When Ta3Cu2 in I4/mmm, #139 (with the lattice vectors of V3Cu2) is calculated with SevenNet-l3i5 (machine-learned potential) (remark: doubtful: it relaxed to a cell whose proportions differ from the given one's by over 8%), the minimum optical phonon frequency ω_min at the Γ point (imaginary modes negative) is 91.61 cm-1.

When Cu2HgSiSeS2Te in Cm, #8 is calculated with SevenNet-l3i5 (machine-learned potential), the minimum optical phonon frequency ω_min at the Γ point (imaginary modes negative) is 24.95 cm-1.

When CsKPdH2 in R3m, #160 is calculated with N12, the minimum optical phonon frequency ω_min at the Γ point (imaginary modes negative) is 57.92 cm-1.

When In3GaBi4 in P-43m, #215 is calculated with PBEsol, the minimum optical phonon frequency ω_min at the Γ point (imaginary modes negative) is 18.37 cm-1.

We ran rigid-ion Morse (force field) on TiO2 in I4/mmm, #139 and found that its minimum optical phonon frequency ω_min at the Γ point (imaginary modes negative) is 42.12 cm-1.

We ran rev-vdW-DF2 on NaSnN in P63mc and found that its minimum optical phonon frequency ω_min at the Γ point (imaginary modes negative) is 35.77 cm-1.

We ran r2SCAN+D3(BJ) on PdNiTe4 in P2/m (+4.5% shear strain between [001] and [010]) and found that its minimum optical phonon frequency ω_min at the Γ point (imaginary modes negative) is 69.28 cm-1.

We ran r²SCAN on HfScAu8Zn2 in P-1, #2 (at 4.5 gigapascals) and found that its minimum optical phonon frequency ω_min at the Γ point (imaginary modes negative) is 42.90 cm-1.

When CaLa2InN in P4/mmm is calculated with PBEsol, the minimum optical phonon frequency ω_min at the Γ point (imaginary modes negative) is 40.94 cm-1, the phonon resistivity ρph perpendicular to c at room temperature is 79.64 micro-ohm cm, the e-ph resistivity at room temperature (I ∥ c) is 75.64 micro-ohm cm, the electron-phonon interaction constant lambda is 0.335 and the electronic MFP λe (T = 300 K) is 4.443 nm.

When CsKIn2O2 in Cm, #8 is calculated with r²SCAN, the minimum optical phonon frequency ω_min at the Γ point (imaginary modes negative) is 54.16 cm-1.

When Cu4Hg2SiGeS8 in Pm, #6 (ε_[100] = -0.5%, uniaxial) is calculated with CHGNet 0.3.0 (machine-learned potential), the minimum optical phonon frequency ω_min at the Γ point (imaginary modes negative) is 13.59 cm-1.

When TaNi2B4 in Immm, #71 is calculated with HSE06, the minimum optical phonon frequency ω_min at the Γ point (imaginary modes negative) is 134.3 cm-1.

When Zr4NiCu in I422 is calculated with HSE06, the minimum optical phonon frequency ω_min at the Γ point (imaginary modes negative) is 113.9 cm-1.

When Ca2Ga2In in Immm is calculated with PBEsol, the minimum optical phonon frequency ω_min at the Γ point (imaginary modes negative) is 52.15 cm-1, the electron-phonon interaction constant lambda is 0.652 and the electronic MFP λe (T = 300 K) is 4.849 nm.

When InClBr2 in P1, #1 is calculated with PET-MAD-S 1.6+D3(BJ) (machine-learned potential), the minimum optical phonon frequency ω_min at the Γ point (imaginary modes negative) is 59.45 cm-1.

When Cu3Si2 in C2/m, #12 is calculated with PBEsol, the minimum optical phonon frequency ω_min at the Γ point (imaginary modes negative) is 125.5 cm-1.

We ran HSE12 on TaRuNiCu in Pmmm and found that its minimum optical phonon frequency ω_min at the Γ point (imaginary modes negative) is 128.0 cm-1.

When Mg6SeTe5 in R3, #146 (ε_biax = +1% in the (10-10) plane) is calculated with PET-OMat-S (machine-learned potential), the minimum optical phonon frequency ω_min at the Γ point (imaginary modes negative) is 42.26 cm-1.

We ran PBEsol on NaZnSeH in R-3m, #166 (ε_biax = +1.5% in the (11-20) plane) and found that its minimum optical phonon frequency ω_min at the Γ point (imaginary modes negative) is 45.22 cm-1, its mean electronic dielectric constant ε∞ is 5.204 and its long-wavelength index of refraction (isotropic average) is 2.281.

We ran HSE06 on In4PNSb2 in Amm2, #38 and found that its minimum optical phonon frequency ω_min at the Γ point (imaginary modes negative) is 36.95 cm-1.

When InAu2Sb in Pm (+1.5% uniaxial strain along [010]) is calculated with HSE06 (remark: doubtful: it relaxed to a cell whose proportions differ from the given one's by over 8%), the minimum optical phonon frequency ω_min at the Γ point (imaginary modes negative) is 40.22 cm-1.

When Sr3Bi2Se6 in R-3m (-1.5% uniaxial strain along [1-100], other dimensions held) is calculated with r2SCAN+D3(BJ), the minimum optical phonon frequency ω_min at the Γ point (imaginary modes negative) is 23.19 cm-1.

When Ta5Pt in Cmmm, #65 is calculated with MACE-MPA-0 (machine-learned potential), the minimum optical phonon frequency ω_min at the Γ point (imaginary modes negative) is 71.87 cm-1.

When Tl2AsBi in I-42d is calculated with PET-OMAD-S (machine-learned potential) (remark: metallic, and in good metals electrons carry most of the heat; the lattice part leaves out scattering by electrons, so may be too high), the minimum optical phonon frequency ω_min at the Γ point (imaginary modes negative) is 14.08 cm-1, the κl,avg (300 K) is 0.456 W m-1 K-1, the phonon thermal conductivity κph in the plane normal to c at room temperature is 0.485 W m-1 K-1, the c-axis lattice thermal conductivity at room temperature is 0.397 W m-1 K-1 and the average lattice thermal conductivity of the isotopically pure crystal at room temperature is 0.456 W m-1 K-1.